cubic Ba<sub>2</sub>TiPbO<sub>6</sub> in Fm-3m, #225, Rb substituting for Ba, 1 of 6 replaced
functional: DFT (PBEsol)
remark: doubtful
total magnetic moment per cell: 0.285 Bohr magnetons
maximum spin magnetic moment on a single atom: 0.021 Bohr magnetons

Hf4S7Se in P3m1, As substituting for S (site 2 of 3), 1 in 21
functional: DFT (PBE)
remark: doubtful
total magnetic moment per cell: 0.176 Bohr magnetons
maximum spin magnetic moment on a single atom: 0.052 Bohr magnetons

orthorhombic ordered GaP<sub>0.25</sub>As<sub>0.75</sub> in Pmm2, #25, neutral As vacancy (site 2 of 2), supercell size: 32 atoms
functional: DFT (r2SCAN)
remark: doubtful: the moment doesn't fit the electron count, so bands are partly filled on this k-mesh
total magnetic moment per cell: 0.549 Bohr magnetons
maximum spin magnetic moment on a single atom: 0.057 Bohr magnetons

beta-MgCl<sub>2</sub> in P-3m1, #164, Se substituting for Cl, biaxial ε<sub>∥</sub> = +1% on (0001), doping level 1/36
functional: r2SCAN+D3(BJ)
total magnetic moment per cell: 1 Bohr magnetons
maximum spin magnetic moment on a single atom: 0.514 Bohr magnetons

monoclinic NaSi<sub>2</sub>N<sub>3</sub> in Cm, #8, neutral N vacancy (3-fold site), supercell size: 36 atoms
functional: DFT (r2SCAN)
total magnetic moment per cell: 1 Bohr magnetons
maximum spin magnetic moment on a single atom: 0.168 Bohr magnetons

monoclinic Mg<sub>5</sub>ZnO<sub>6</sub> in C2/m, #12, F substituting for O (next to 4 Mg and 2 Zn), 1 of 12 replaced
functional: DFT (r2SCAN)
remark: doubtful
total magnetic moment per cell: 0.125 Bohr magnetons
maximum spin magnetic moment on a single atom: 0.018 Bohr magnetons

monoclinic ordered CdS<sub>0.5</sub>Se<sub>0.5</sub> in Pm, #6, Bi substituting for Se (site 2 of 4), 1 of 8 replaced
functional: PBE+D3
remark: doubtful
total magnetic moment per cell: 0.073 Bohr magnetons
maximum spin magnetic moment on a single atom: 0.035 Bohr magnetons

β-Si<sub>3</sub>N<sub>4</sub>, Ga substituting for Si, with 16.7% gallium
functional: hybrid DFT (HSE06)
remark: doubtful
total magnetic moment per cell: 0.399 Bohr magnetons
maximum spin magnetic moment on a single atom: 0.201 Bohr magnetons

monoclinic LiAlW<sub>2</sub>O<sub>8</sub> in P2, #3, neutral Al self-interstitial, supercell size: 24 atoms
functional: DFT (PBEsol)
total magnetic moment per cell: 0.972 Bohr magnetons
maximum spin magnetic moment on a single atom: 0.096 Bohr magnetons

perovskite KMgF3 in Pm-3m, neutral K vacancy, 40-atom cell
functional: DFT (PBE)
remark: doubtful
total magnetic moment per cell: 0.243 Bohr magnetons
maximum spin magnetic moment on a single atom: 0.010 Bohr magnetons

galena (PbS) in Fm-3m, #225, In substituting for Pb, 1 of 16 replaced
functional: DFT (PBE)
remark: doubtful
total magnetic moment per cell: 0.500 Bohr magnetons
maximum spin magnetic moment on a single atom: 0.114 Bohr magnetons

monoclinic LuYTa<sub>2</sub>O<sub>8</sub> in C2, #5, N substituting for O (site 1 of 4), with 6.25% nitrogen
functional: DFT (PBEsol)
total magnetic moment per cell: 1 Bohr magnetons
maximum spin magnetic moment on a single atom: 0.491 Bohr magnetons